Calculations on the loss of one H atom from adsorbed CH3C(CH)O to the Pt(111) surface, leaving CH3C(C)O* and H* with optB88-vdW//rev-vdW-DF2 (remark: the same calculation in rev-vdW-DF2 missed its lab check) yield an activation energy (Ea) relative to the adsorbed reactant state of 0.82 eV.

Calculations on an intermediate of the gas-phase silylation Mo(N(CH3)2)4 + SiH2Cl2 → Mo(N(CH3)2)3(SiHCl2) + HN(CH3)2 (S = 0, reacting bonds present: only the original Mo-N and the newly formed H-N) with PBE0-D3(BJ)//ωB97X-D3(BJ) (remark: not checked against measurements) yield an enthalpy at 298 K with respect to the infinitely separated reactants of 71.1 kJ/mol.

Calculations on a Zn–Ca defect pair (Zn_Ga–Ca_Ga) in GaN (gallium nitride) (charge -1, spin 1/2, about Cs symmetry, nucleus: Zn with 4 N at 2.00 to 2.03 Å, part of the defect, 2.03 Å from the atom with the most spin) with PBEsol on HSE06 geometries yield a quadrupole coupling constant of ⁶⁷Zn of 9.74 MHz and a net unpaired spin inside the atomic Voronoi polyhedron of 0.033 electrons.

With r²SCAN molecular dynamics, we obtain for a recoiling Te atom in Sb2Te3 (tetradymite structure, bonded to 6 Sb, 140-atom cell at 0 K, at r2SCAN+rVV10's lattice, kicked about 3° off [11-20], 45° from pointing at a bonded neighbour, on a line that passes 0.2 Å from the Te atom 4.3 Å ahead) (remark: not checked against measurements) a stored energy E_stored of the relaxed displacement damage from a primary knock-on atom of 24.8 eV of 3.74 eV.

With HISS, we obtain for a regular As-As bond near the Al2O3/As-terminated GaAs(001) interface (1.0 Å into the GaAs from interface 1, the upper As-terminated (001) face of GaAs against Al2O3, total charge 0, reaction: among the atoms of As-As + HF, a step that breaks As-H and forms As-H) (remark: one path at one site in one model; a more direct path may be much lower; not checked against measurements) an activation barrier in the forward direction of 1.89 eV and an energy of the transition state relative to the final state of 1.29 eV.

With B2GP-PLYP-D3(BJ)//ωB97X-D3(BJ), we obtain for the gas-phase dissociation Mn(OH)(Me-amd) → Mn(Me-amd) + OH (Me-amd: N,N'-dimethylacetamidinato) (remark: not checked against measurements) a 0 K bond dissociation energy of 4.42 eV.

Calculations on the ligand transfer F* + SiHCl3 → Cl* + SiHFCl2, which hands Cl to a top Li atom (originally bonded to 5 F) on LiF(100) (1.18 nm² cell) with HSE06-D3(BJ)//r²SCAN+rVV10 (remark: not checked against measurements) yield an adsorption energy of the reactant in the initial state, negative when bound of -0.60 eV, a net reaction energy including product desorption, relative to the separated reactants of -0.32 eV, a reaction energy with products still adsorbed, relative to the separated reactants of -0.90 eV and a reaction energy of the product desorption step of 0.58 eV.

With PBEsol ΔSCF on r²SCAN+rVV10 geometries, we obtain for a C atom (bonded to 3 H and C; one of 2 alike) of intact adsorbed ZnEt2 on bare Si0.5Ge0.5(100) slab with surface dimers buckled in a p(2 × 2) pattern (adsorbate coverage of 0.82 per nm²) (remark: its lab check passed, but had no case like this; one random arrangement of the alloy; at best metastable, as a reacted form is lower) a BE(C 1s) relative to E_vac of the surface prior to adsorption (single-line experimental calibration) of 288.92 eV.

With DFT-r2SCAN, we obtain for HfC (space group Fm-3m) (in tension along [111], other stresses relaxed) a volume strain εV in tension at ε = 15% of 10.4 %.

With G0W0@ωB97X-D3(BJ)//ωB97X-D3(BJ), we obtain for gaseous FeF(CO)2 (name: dicarbonylfluoroiron) (remark: not checked against measurements; a ground state's spin is unsure) a binding energy of occupied level 13, counted from the highest, with levels of like energy grouped of 15.6 eV, a binding energy of occupied level 14, counted from the highest, with levels of like energy grouped of 16.0 eV, a binding energy of occupied level 15, counted from the highest, with levels of like energy grouped of 16.6 eV, a binding energy of occupied level 16, counted from the highest, with levels of like energy grouped of 16.8 eV, a binding energy of occupied level 17, counted from the highest, with levels of like energy grouped of 19.9 eV and a binding energy of occupied level 18, counted from the highest, with levels of like energy grouped of 33.5 eV.

Calculations on a near-interface O dangling bond (one Si back-bond) in the SiO2/Si(111) system (in the amorphous SiO2, 4.2 Å away from interface 1) with DFT-HSE06 (remark: one site in one model; one charge is only metastable; the defect moves or rebonds away from this site; a nearby site is lower; a lower state of another sort isn't counted; its rebonding leaves an atom further out short of a bond; this method missed its lab check; includes rebonding) yield a ΔQ = (Σ mi ΔR_i²)^½ between charge states 0 and -1 of 8.2 amu^½ Å.

Calculations on a Co-on-Zn substitution in zinc blende ZnS (lowest-energy structure taken separately for each charge) with DFT-r2SCAN (remark: not checked against measurements) yield a triply degenerate eigenvalue of the elastic dipole tensor (q = 0, > 0 for dilatation of the crystal) of -1.0 eV.

With DD-r²SCAN, we obtain for a vacancy–Mg defect pair (V_Sc–Mg_Sc) in cubic scandium oxide (lowest-energy structure taken separately for each charge) (remark: the supercell may bias an open shell's anisotropy; not checked against measurements) a min eig(Pij), elastic dipole tensor, q = -1, EF − E_VBM = 0 (positive for expansion) of -6.2 eV, a median eigenvalue of Pij for q = -1 and EF = Ev (positive = lattice expansion) of 5.4 eV and a maximum principal elastic dipole, charge -1, EF − E_VBM = 0 (positive for expansion) of 7.2 eV.

Calculations on an In atom (bonded to 5 O; 2.74 Å from the defect) at interstitial H (charge +1; as a hydroxyl; nearest metals In at 2.6 Å, Zn at 2.6 Å, In at 2.7 Å, In at 2.7 Å and In at 3.0 Å) in non-crystalline In-Zn oxide of metal composition In:Zn = 2:1 with DFT-r2SCAN (remark: not checked against measurements; a learned potential made the glass; includes a lasting rearrangement of the glass; without the cell's charged background, about 0.2 eV higher per unit of positive charge; with the core hole its sign may differ) yield an In 1s BE shift (initial state only) vs. mean In BE of the defect-free film of 0.46 eV and an initial-state chemical shift of the In 1s XPS binding energy from the same atom's defect-free value of 0.08 eV.

With r²SCAN+rVV10, we obtain for an unsupported (001) nanosheet comprising 6 cationic layers of orthorhombic Pca21-HfO2 (c as the polar axis, (1×2) cell, adsorbates: 2 OH⁻ (positive face) and 2 H⁺ (negative face), defects per 52 Å² cell: 1 Ca_Hf and 1 V_O, dopant site: outermost cation layer at the negative polar face) (remark: not checked against measurements; sensitive to the arrangement of H; the k-mesh can miss a band edge) a VBM depth below the vacuum level of the negative polar face of 6.60 eV and a χ (P⁻ surface) of 2.25 eV.

With DFT-PBEsol, we obtain for the band of the antisymmetric Si-O stretch of O bonded to two Si (one mode per cell) at the reacting site after the step O-H* + SiMe3(NMe2) → O-SiMe3* + HNMe2 on α-quartz SiO2(0001) with 9.7 geminal silanols per nm² (1.4 nm² surface cell) (remark: such values missed their lab check in r2SCAN+rVV10; the product may have lower forms) a harm. freq. of 979 1/cm.

With optB88-vdW//rev-vdW-DF2, we obtain for CHCCC* → CCCC* + H* on the Sc/Si-terminated ScSi(010) surface (lattice constants c < a < b) (remark: the same calculation in rev-vdW-DF2 missed its lab check) an activation energy (Ea) relative to the adsorbed reactant state of 1.27 eV.

With HSE06 on r²SCAN+rVV10 geometries, we obtain for a CuInP2S6-type monolayer of AgBiP2Se6 in its polar form (upward-polarized state, vertical D/ε0 field applied, sign positive up, ionic positions fixed) (remark: not checked against measurements) a calculated bandgap at an external field of -2 V/nm of 2.353 eV, a calculated bandgap at an external field of 0 V/nm of 2.355 eV and a calculated bandgap at an external field of 2 V/nm of 2.355 eV.

Calculations on a C atom (in C6H18N3Sn; bonded to 3 H and N; one of 6 alike) of the adsorbed product of the step O-H* + Sn(NMe2)4 → O-Sn(NMe2)3* + HNMe2 on hydroxylated m-HfO2(-111) with terminal and bridging OH coverages of 2.3 and 2.3 nm⁻² (adsorbate coverage of 0.76 per nm²) with r²SCAN ΔSCF on r²SCAN+rVV10 geometries (remark: its lab check passed, but had no case like this; the product may have lower forms) yield a BE(C 1s) relative to E_vac of the surface prior to adsorption (single-line experimental calibration) of 290.39 eV.

Calculations on a Sc-on-Si substitution in β-silicon nitride (space group #176) (charge 0, spin 1/2, about Cs symmetry, nucleus: Si with 4 N at 1.73 to 1.75 Å, 3.33 Å from the atom with the most spin, mean of 4 alike) with DD-PBE0 on HSE06 geometries yield a net unpaired spin inside the atomic Voronoi polyhedron of 0.000 electrons.

Calculations on a H–Sc defect pair (H_i–Sc_Si) in 4H-silicon carbide (space group #186) (4H polytype, charge 0, on the Si site with 4 C at 1.88 to 1.89 Å, atom: C with 1 H at 1.08 Å, 3 Si at 1.90 to 1.91 Å and 1 Sc at 2.16 Å, 1.1 Å from the defect) with PBEsol ΔSCF on r²SCAN geometries (remark: such values missed their lab check; it made C-H's shift too negative) yield a C 1s BE shift referenced to the same crystallographic site in the pristine host of 0.52 eV and a C 1s BE shift referenced to the mean over C sites in the pristine host of 0.49 eV.

With HSE06 + one-dimensional multiphonon theory, we obtain for Bi on Ga's site in beta-Ga2O3 (space group C2/m) (on the Ga site with 6 O neighbours at a mean 2.00 Å, net spin 0 μB at charge +2 and 1 μB at charge +1) (remark: from an extrapolated curve; such values missed their lab check badly, and real capture can be far faster) an electron capture cross-section σn at 300 K via direct multiphonon emission, defect charge q = +2 before capture of 2.4e-14 cm², an electron capture cross-section σn at 150 K via direct multiphonon emission, defect charge q = +2 before capture of 2.2e-14 cm², an electron capture cross-section σn at 450 K via direct multiphonon emission, defect charge q = +2 before capture of 3.6e-14 cm², a direct multiphonon electron capture coefficient at 300 K for the defect in charge state +2 of 5.4e-07 cm³/s and an activation energy of the electron capture cross-section near 300 K, charge state +2 of 0.02 eV.

With r²SCAN+rVV10, we obtain for the ligand transfer F* + BCl3 → Cl* + BFCl2, which hands Cl to a top Hf atom (originally bonded to 6 F; already with 1 Cl in place of as many F) on HfF4(100) (1.52 nm² cell) a ΔZPE of adsorption before reaction of 0.03 eV and a ΔE_ZPE for the reaction, from isolated reactants to isolated products of 0.02 eV.

Calculations on the Si recoil in Si2N2O (disilicon dinitride oxide) (sinoite structure, c < b < a, PKA bonded to 3 N and 1 O, 200-atom cell, 0 K, launched about 3° off one of its bond axes, towards that neighbour, 3° from the nearest bond direction, 97° from c, impact parameter 0.1 Å to the O atom 1.6 Å ahead, single trajectory at E_PKA = 32.6 eV) with HSE06 on r²SCAN geometries (remark: not checked against measurements) yield a maximum potential energy along the trajectory relative to the perfect crystal of 25.67 eV.